Formula; Space group; Case; Functional; Remark; Result
cubic rhodium; Fm-3m; cleavage fracture on a (111) plane decorated with Zn_Rh substitutional defects, Zn coverage 4.0 atoms nm⁻² or 1 per 4 primitive 1×1 cells, no net cell charge, cleavage through a 2.19 Å interlayer gap; PBEsol on rescaled r2SCAN geometries; "not checked against measurements; may be of another magnetic state"; relaxed work of separation (both faces together) 4.62 J/m²
half-monolayer O on Mo(110), (2×1) structure with O in threefold-coordinated hollow sites; -; one impact of a neutral 25 eV Ar atom, normal-incidence trajectory aimed 0.1 Å off the highest atom (O), 0.10 Å from O at height 1.1 Å above the top and 1.65 Å from top-level Mo, slab at 0 K; r2SCAN molecular dynamics; one trajectory, not a mean; "greatest depth of the Ar (below the host's highest atom, negative above it) -1.56 Å; closest approach of the projectile to any Mo atom 2.43 Å; closest approach of the projectile to any O atom 1.53 Å; greatest recoil energy of any of the slab's Mo atoms 7.43 eV; greatest recoil energy of any of the slab's O atoms 14.13 eV"
bare Ir(111); -; "W atom (in Cl3W; bonded to 3 Cl, and to 4 Ir of the surface) of the adsorbed product of the step WCl4* → WCl3* + Cl* (earlier: WCl5 dissociates at its bond to Cl), coverage 0.98 per nm²"; r2SCAN+rVV10; the product may have lower forms; "shortest bond length W-Cl 2.35 Å; longest bond length W-Cl 2.38 Å; shortest bond length W-Ir (to the surface) 2.37 Å; longest bond length W-Ir (to the surface) 3.12 Å; height above the adsorbate-free surface's top heavy atom 2.1 Å"
aqueous cleavage of the Si-O bond of Si(C(CH3)3)(OH)2-OSiH3 (a cluster model of a low-k film or a silane's monolayer) by HF with H3O⁺; -; 1 M pre-complexed etchant, +3 explicit H2O, associative route, alternative to the lowest route found; r2SCAN-D4/SMD//B3LYP-D4; this method missed its lab check; Gibbs energy barrier at 25 °C (largest rise from the reactants or any minimum reached first) 74.4 kJ/mol
(2×1)-reconstructed Si(100) surface with each dimer atom capped by a single H; -; "etch step (*Si)2SiI2 + HI(g) → (*Si)SiI3 + *SiH (HI breaking the Si-Si back bond; once the site has reacted with 1 HI), computational cell spanning 1.18 nm² in the surface plane"; r2SCAN+rVV10; -; "length of the new Si-I bond in the product 2.48 Å; length of the new Si-H bond in the product 1.49 Å"
cyclo[CH2CH2CH2CH2CHCH]* + * → cyclo[CH2CH2CH2CHCHCH]* + H* on Ti5Si3(0001) (Si/Ti-terminated); -; -; r2SCAN+rVV10//rev-vdW-DF2; "not checked against measurements; run without spin, with rev-vdW-DF2's change with spin added; the program warned about an electronic state"; reaction energy (each species adsorbed separately) -0.97 eV
yttrium and vanadium co-doped ZrO2, antipolar orthorhombic phase (Pbca), at 6.25% and 6.25% of cation sites, respectively; -; cell and ions relaxed to zero stress, single Zr28Y2V2O64 SQS cell; r2SCAN+rVV10; -; "mean Bader charge of Y 2.25 e; mean Bader charge of Zr 2.69 e; mean Bader charge of V 2.35 e; mean Bader charge of O -1.32 e"
α-cristobalite SiO2(101) surface with 4.9 NH2/nm²; -; band of the antisymmetric N-H stretch of weakly hydrogen-bonded NH2 bonded to Hf and Si (one mode per cell) at the reacting site after the step N-H* + HfCl4 → N-HfCl3* + HCl, cell covering 1.6 square nanometres; rev-vdW-DF2; "not checked against measurements; one of several forms of this termination; the product may have lower forms"; infrared intensity (per cell, field normal to the surface) 8.1 km/mol
F loss from MoF6* to give MoF5* and F* on the Si-terminated (112) facet of tetragonal-phase MoSi2 already covered by 7.3 F adatoms per nm²; -; 1.24 nm² of surface per periodic cell; r2SCAN+rVV10//rev-vdW-DF2; "the same calculation in rev-vdW-DF2 missed its lab check on clean surfaces' barriers; the surface itself rearranges; the layer rearranges into a higher form than its reference, and a lower one may exist; may include a further rebuilding of the surface; the saddle is mainly another motion than the bond's breaking"; activation barrier from the adsorbed reactant 0.18 eV
interstitial O near the a-Al2O3/a-In3GaZn2O8 interface; -; 2.5 Å into the amorphous In3GaZn2O8 from interface 2, bonded to 1 Ga + 2 In + 1 Zn at charge +1, bonded to 3 In + 1 Zn at charge -2, Fermi level at the VBM of amorphous In3GaZn2O8, against O2 molecules; r²SCAN; "one site in one model; not converged with the cell's size; not checked against measurements"; formation energy (charge -1) 2.43 eV
monoclinic (P21/c) ZrO2 with Tm on 6.25% of the cation sites and compensating vacancies on 1.56% of the O sites; -; stress-free, one quasi-random Zr30Tm2O63 cell; HSE06; not checked against measurements; "shortest edge of the pseudocubic cell 5.167 Å; middle edge of the pseudocubic cell 5.212 Å; longest edge of the pseudocubic cell 5.333 Å"
extra Cl atom at the dangling bond of a C atom bound to three Si atoms in the vicinity of the Al2O3/4H-SiC(0001) interface; -; d = 1.0 Å into 4H-SiC, interface 2: Al2O3/C-face 4H-SiC(000-1); r²SCAN; "one site in one model; the site was built around H, so may be tight; a lower structure may be missing; includes a wider rearrangement of the stack; involves a charge that breaks a bond of the interface's own; not checked against measurements"; "passivation reaction energy (negative if exothermic) exchanging atoms with Cl2 molecules (Fermi level at mid-gap of 4H-SiC) -2.44 eV; passivation reaction energy (negative if exothermic) from HCl, releasing 1/2 H2 (Fermi level at mid-gap of 4H-SiC) -1.47 eV"
Zr substituting for Al at the 180° domain wall on (21-30) in wurtzite AlN; -; IDB* inversion domain boundary, kinks every 2½ unit cells, wall step by motion of these kinks, defect charge +1, 1 defect per 123 Å² of wall; r2SCAN+rVV10; "not checked against measurements; uncorrected for its images' field, which can attract the wall"; "binding energy to the wall (positive if they attract) 0.066 eV; size of its energy difference between the two domains 0.000 eV"
short-circuited W(110)/Hf0.5Zr0.5O2(001)/W(110) capacitor with a polar Pca2_1 film; -; 8 cation planes thick, ordered alloy, bcc W strained to fit the film, abrupt single-domain model, polarization counted from cubic fluorite, with V in place of all the outermost cations and 1/2 O added for each outermost cation at its top interface, polarized toward the top interface, planes counted from the interface that the polarization points away from; r2SCAN+rVV10; not checked against measurements; out-of-plane polar cation-anion offset in cation plane 8 0.33 Å
clean Nb(110) single-crystal surface; -; ordered monolayer of the phosphonic acid C6H7O3P (R-PO(OH)2 → RPO3H* + ½ H2, R = phenyl), packing density 3.72 molecules/nm², 2 per supercell; rev-vdW-DF2; "this kind of calculation missed its lab check; such changes were mostly too negative; a ring has leant over, and binds through its carbons; a proton has passed between the heads, so the equation gives their average form"; change in work function on coating -1.19 eV
SnHCl3 + AlH3 → SnH2Cl2 + AlH2Cl (gas-phase ligand exchange); -; -; ωB97X-D3(BJ); -; "Sn-H distance (new bond in the first product) 1.69 Å; Sn-H Mayer bond order (new bond in the first product) 0.93; Hirshfeld charge on the Sn in the first product 0.52 e; Al-Cl distance (new bond in the second product) 2.10 Å; Al-Cl Mayer bond order (new bond in the second product) 1.18; Hirshfeld charge on the Al in the second product 0.52 e"
trigonal Cu2Al3; P-3m1; N at a vacancy of Cu near Cu on Al's site, replacing one 1a Al atom; LAK + defect scattering theory; "not checked against measurements; may depend on the cell's size"; residual resistivity in the dilute limit (averaged over directions) 36.4 μΩ cm per at.%
GeS2 with an amorphous structure; -; reaction Ge-S + H2S → Ge-SH + H-S of one molecule with one Ge-S bond, local geometry of one site selected for a low transition state: Ge–S 2.15 Å, Ge–S–Ge 105°, 3 S nearest neighbours at the attacked Ge, 2 Ge at the leaving S; r2SCAN+rVV10; "a learned potential made the glass; the attacked bond doesn't fully break"; "zero-point correction to the transition-state energy (relative to the free gas and the empty glass) -0.01 eV; zero-point correction to the reaction energy (from the free gas and the empty glass) 0.06 eV"
reaction of BBr(OCH3)2 with CH3OH to form B(OCH3)3 and HBr in the gas phase; -; -; ωB97M-V//ωB97X-D3(BJ); -; "reaction enthalpy at 298 K -54.9 kJ/mol; Gibbs energy of reaction at 100 °C and 1 bar -42.9 kJ/mol; Gibbs energy of reaction at 200 °C and 1 bar -39.5 kJ/mol; Gibbs energy of reaction at 300 °C and 1 bar -36.2 kJ/mol; Gibbs energy of reaction at 400 °C and 1 bar -32.9 kJ/mol"
reaction Cu(P(CH3)3)(Cp)* → Cu(Cp)* + P(CH3)3* on Al/Cu-terminated θ-CuAl2(101); -; -; rev-vdW-DF2; "this method puts whole depositions too far uphill; a bond is so stretched that an adsorbate may be little more than its pieces"; reaction energy (each species adsorbed separately) -0.75 eV
tetragonal barium titanate; -; Nb_Ba; DD-RSH-CAM; the perfect host is probably unstable at 0 K; "distance from the Nb atom to its nearest neighbour, O (charge +3) 1.90 Å; displacement of the Nb atom from the lattice site (charge +3) 1.02 Å; distance from the Nb atom to its nearest neighbour, O (charge +2) 1.95 Å; displacement of the Nb atom from the lattice site (charge +2) 1.01 Å; distance from the Nb atom to its nearest neighbour, O (charge +1) 1.95 Å; displacement of the Nb atom from the lattice site (charge +1) 0.98 Å"
rhombohedral lanthanum aluminate; -; Sn_Al, global-minimum configuration found for each charge state; HSE06; "rough, as the host's stress is far from linear; not checked against measurements"; "pressure coefficient of the transition level's height above the valence band (+1/-1) 33 meV/GPa; pressure coefficient of the transition level's depth below the conduction band (+1/-1) -42 meV/GPa"
the reaction CH2C(C)NCCHN* → CHC(C)NCCHN* + H* on Co/Si-terminated CoSi2(110); -; -; harmonic transition-state theory on optB88-vdW//rev-vdW-DF2; the same calculation in rev-vdW-DF2 missed its lab check on barriers; "log10 of the forward rate constant in s⁻¹ (200 °C) 7.7; log10 of the forward rate constant in s⁻¹ (300 °C) 8.6; log10 of the forward rate constant in s⁻¹ (400 °C) 9.3; log10 of the backward rate constant in s⁻¹ (300 °C, per site at unit coverages) 9.8"
GaN(1-100) with an overlayer of SiO2; -; "Si atom (bonded to 3 O at 1.58 to 1.71 Å and 1 N at 1.82 Å; 2.7 Å from the defect's centre; 0.9 Å into the amorphous SiO2 from the interface) at an O vacancy (charge +2; 1.4 Å into the amorphous SiO2 from the interface) in a stack"; HSE06 ΔSCF; "atoms' shifts narrowly missed their lab check; one small model of the interface; the frozen core made Si's shifts 12% too large in test molecules"; core-level Si 2p binding-energy shift (relative to the same atom without the defect) 1.28 eV